Simulation summary

According to HSE, Ir in an interstitial position in GaAs (charge +2, spin 1/2, about Cs symmetry, nucleus: As with 1 Ir at 2.42 Å and 3 Ga at 2.47 to 2.51 Å, 2.42 Å from the atom with the most spin, mean of 2 alike) (remark: rough, as it's sensitive to the k-mesh; the isotropic part lacks core polarization; in a test radical the isotropic part was over 25% off the all-electron value) has a ⁷⁵As isotropic hfcc of 9.04 MHz and an axial hyperfine interaction parameter b for ⁷⁵As (where A∥ = a + 2b) of 15.3 MHz.
According to optB88-vdW//rev-vdW-DF2, SiH3SiH2 adsorbed on Si-terminated TaSi2(10-12) precovered with 9.2 Cl per nm² (1.53 nm² cell) (remark: the same calculation in rev-vdW-DF2 missed its lab check on clean surfaces; the surface itself rearranges; the layer rearranges into a higher form than its reference, and a lower one may exist; the layer has a lower arrangement that the search missed; may include a further rebuilding of the surface; the layer is metastable; the clean surface was searched harder than the layer) has a coverage-induced change in adsorption energy from the clean surface (positive if weaker) of 1.59 eV.
According to PBEsol on HSE06 geometries, Ag at the Sn position in rutile SnO₂ (charge 0, spin 1/2, about C2h symmetry, nucleus: Sn with 6 O at 2.05 to 2.09 Å, 3.71 Å from the atom with the most spin, mean of 2 alike) has a spin density integrated over the atom's Voronoi cell of 0.001 electrons.
At the PBEsol on r2SCAN geometries level, Hf at the W position in cubic WN (Pm-3m) (remark: not checked against measurements) shows a dissolution energy of Hf with elemental bulk Hf and W as reference states of -0.90 eV.
According to PBE0-D3(BJ)//ωB97X-D3(BJ), the gas-phase ligand exchange BHBr₂ + BH₃ → BH₂Br + BH₂Br (remark: not checked against measurements) has a reaction enthalpy ΔHr (298 K) of -12.6 kJ/mol.
According to harmonic transition-state theory on r2SCAN+rVV10//rev-vdW-DF2, O transfer to the surface (MoOCl₄* → MoCl₄* + O*) on the Si-terminated (112) slab of tetragonal MoSi₂ with a preadsorbed Cl layer of 6.5 atoms nm⁻² (cell cross-section 1.24 nm^2) (remark: the same calculation in rev-vdW-DF2 missed its lab check on clean surfaces' barriers; the surface itself rearranges; the layer rearranges into a higher form than its reference, and a lower one may exist; may include a further rebuilding of the surface; the barrier may be far too high, as the top wasn't joined to the reactant; any barrier to entering the layer is left out; no saddle, as the path falls straight to the products; may be too fast, as any rise to the separated fragments isn't counted) has a log10 of the reactive uptake coefficient at 300 °C, excluding site blocking by the layer of 0.0.
At the GGA-PBEsol level, the band of the Si-O stretch of OH bonded to Si (mixed with the motion of the slab's own bonds; the higher in wavenumber of 2 such; one mode per cell) at the reacting site before the step O-HfCl3* + O → O-HfOCl2* + Cl (earlier: HfCl4 binds at O-H and loses Cl as HCl) on (101) surface of α-cristobalite SiO₂ with 4.9 Q³ silanols/nm² (supercell cross-section 1.6 nm²) shows an average length of the stretching bonds of 1.620 angstrom.
According to RPBE, W (Pm-3n) (A15 structure, in tension along [110], other stresses relaxed) has a tensile Cauchy stress σ at a strain of 15% of 30.3 GPa.
At the r2SCAN+rVV10 level, the reaction N-SiH3* + N2H4 → N-SiH2(NHNH2)* + H2 (co-reactant's ligand exchange; following N-H* + SiH3(NiPr2) → N-SiH3* + HNiPr2; the grafted Si is bonded to one NH of the surface) on β-Si₃N₄(0001) terminated with 6.0 NH₂ and 6.0 NH groups per nm² (slab area 1.50 nm² per cell) (remark: the saddle covers only a later part of the step) shows a lower bound for the imaginary frequency ν‡ at the saddle point of 382 cm-1.
At the HISS level, C on N's site in h-BN (P63/mmc) (net spin 0 μB at charge +1 and 1 μB at charge 0) (remark: this method missed its lab check) shows a (+1/0) defect level above the top of the valence band of 0.21 eV and a (+1/0) defect level below the bottom of the conduction band of 6.05 eV.
According to GGA-PBEsol, a Ti-vacancy complex in cubic Ta (Im-3m) (at the global minimum of its migration energy profile) (remark: a rival form or path lies close; this method missed its lab check) has a relaxation volume of -8.8 Å³.
At the PBEsol at r2SCAN's lattice level, the complex formed by an Al substitutional and a B substitutional in cubic C (Fd-3m) (charge +1, nearly C3v symmetry, local vibrational mode: the highest of 2) shows a harmonic frequency of 1354 cm-1.
According to rev-vdW-DF2, monolayer ZrSe2 on a polar monolayer of CuBiP2Se6 (√3×√3 on 1×1 cells, rotated by 30°, the polar layer strained to fit, the polar layer's dipole towards ZrSe2, which lies on its side with the Cu) (remark: not checked against measurements; sensitive to the choice of valence shells) has an interlayer binding energy per unit area of 19.51 meV/Å² and a vertical separation between the closest atomic planes of neighboring layers of 3.060 angstrom.
At the HSE06//r2SCAN+rVV10 level, the removal of one surface atom as H2O(g) on initially bare rutile GeO2(110), after adsorbing 5.6 HF per nm² (1.07 nm² cell) (remark: not checked against measurements; an upper bound; sensitive to the slab's thickness) shows a lowest removal energy found among the sites, with any ligands supplied by the surface of 3.24 eV.
According to r2SCAN-D4/SMD//B3LYP-D4, In–As bond oxidation in In(OH)₂(H₂O)-AsH₂ (InAs cluster model) by aqueous H₂O₂ (stepwise oxidation mechanism, 4 additional explicit waters, etchant concentration 1 mol/L) (remark: this method missed its lab check; includes the metal's uptake of water; the metal may hold too few waters) has a complexation free energy at 25 °C (reactant complex minus separated reactants) of -33.5 kJ/mol, a ΔG_TS1 relative to infinitely separated reactants (As-O made, O-O broken, 2 H transferred), 25 °C of 39.0 kJ/mol, a relative free energy of intermediate 1 from the separated reactants, post oxidant splitting, bond intact and no new group except water on the metal, 25 °C of -260.8 kJ/mol, a ΔG(TS2, 2 H transfers) vs. separated reactants at 25 °C of -253.9 kJ/mol, a ΔG_rel of the 2nd intermediate vs. free reactants (intact bond, cleaved oxidant, only water or nothing newly bound to the metal), 25 °C of -277.6 kJ/mol and a product-complex free energy at 25 °C, referenced to the free reactants of -284.4 kJ/mol.
According to binary-encounter-Bethe (BEB) theory on G0W0 levels//ωB97X-D3(BJ), gaseous SiMe3(dmp) (name: (3-dimethylaminopropyl)trimethylsilane) (remark: not checked against measurements) has an electron-impact ionisation rate coefficient for Maxwellian electrons at kT = 2 eV of 7.3e-16 m³/s, an electron-impact ionisation rate coefficient for Maxwellian electrons at kT = 3 eV of 6e-15 m³/s, an electron-impact ionisation rate coefficient for Maxwellian electrons at kT = 5 eV of 4e-14 m³/s and an electron-impact ionisation rate coefficient for Maxwellian electrons at kT = 10 eV of 2.1e-13 m³/s.
At the r2SCAN+rVV10 level, a 4-atom Au cluster on the bare InP(110) surface (unreacted adsorbed state) (remark: this method missed its lab check; rests on an intact structure that is metastable against reacting with the surface; the flat form isn't level) shows a relative energy of the upright or heaped isomer with respect to the flat-lying isomer of 0.74 eV.
According to rev-vdW-DF2//r2SCAN+rVV10, the etch step (*Si)2(*SiCl)SiCl + Cl(g) → Si-Cl-Si, with the radical bridging the two atoms whose bond has parted (Cl• breaking the Si-Si dimer bond; doped with P; P in place of a subsurface Si, two bonds from the site) on Si(100)-(2×1) surface with every surface dimer terminated by one Cl per atom (1.18 nm^2 surface supercell) (remark: not checked against measurements; a structure isn't fully relaxed; without the halogen atom's spin-orbit coupling) has a reaction energy relative to the separated reactants of -1.33 eV.
According to rev-vdW-DF2, the Ir(CH₃C(O)CHC(CH₂)O)(C₂H₄)₂ adsorbate on the Ir(100) slab (remark: a bond is so stretched that an adsorbate may be little more than its pieces) has a net Bader charge of the adsorbate of -0.33 e, a work function change upon adsorption at one adsorbate per 1.86 nm² of -1.10 eV and a highest harmonic wavenumber of the adsorbate of 3112 cm-1.
According to LC-ωPBE-D3(BJ)/SMD//B3LYP-D4, the aqueous cleavage of the Si-H bond of SiH2(NH2)-H (a cluster model of hydrogen-rich nitride or polysilazane) by water (3 further explicit waters, in pure water, associative path) (remark: this method missed its lab check; the change with temperature is unreliable; probably overstates the barrier, as another protonated group would leave first) has a log10 of the per-bond transition state theory rate in s⁻¹ at 80 °C in pure H2O of -2.1 and a log10 of the per-bond transition state theory rate in s⁻¹ at 160 °C in pure H2O of 0.0.
At the r2SCAN+rVV10 level, individual Nb atom on a free-standing 1H-MoSe₂ membrane with a defect cut from its upper face by removing one Mo and three Se atoms bonded to it (remark: not checked against measurements; leaving the opening costs more) shows a through-sheet diffusion barrier from above, starting at the landing site of 0.12 eV and an out-of-plane diffusion barrier across the sheet from the bottom side, from the landing site of 0.22 eV.
According to r2SCAN with a full core hole, an O atom (neighbours Ga at 1.91 Å (which has 5 O), In at 2.04 Å (5 O), In at 2.07 Å (5 O); 3.92 Å from the defect) at an O vacancy (charge +2; the missing O was bonded to 3 In and 1 Ga; nearest metals Ga at 1.8 Å, In at 2.1 Å, In at 2.1 Å, In at 2.6 Å and Ga at 3.8 Å) in non-crystalline In-Ga oxide of metal composition In:Ga = 2:1 (1 eV broadening, energies calibrated against the measured ZnO peak) (remark: not checked against measurements; a learned potential made the glass; includes a lasting rearrangement of the glass) has an oxygen K-edge photoabsorption cross section at peak 1 of 4 of 1.00 Mb, a maximum cross-section σ_max of O K-edge absorption peak 2 of 4 of 0.78 Mb, an O K-edge XANES peak cross-section (peak 3 of 4) of 0.68 Mb and an O K-edge XAS peak cross-section (peak 4 of 4) of 0.46 Mb.
At the r2SCAN+rVV10 level, a single In adatom on bare CoSi2(111), ending in a Si-Co-Si trilayer (remark: this method missed its lab check on barriers) shows a lowest-barrier direction's hop activation energy of 0.438 eV.
According to PBEsol on HSE06 geometries, the complex formed by N at the O position and Ti at the Zr position in baddeleyite (ZrO₂) (charge +2, spin 1/2, on the O site with 3 Zr at a mean 2.09 Å, about C1 symmetry, nucleus: Ti with 6 O at 1.92 to 2.28 Å and 1 N at 2.02 Å, part of the defect, 2.02 Å from the atom with the most spin) (remark: transition-metal guests' couplings missed their lab check; much of the isotropic part may be the PAW potential's error; the orbital term is left out, and may be large) has a ⁴⁷Ti Fermi contact term a_iso of 0.76 MHz.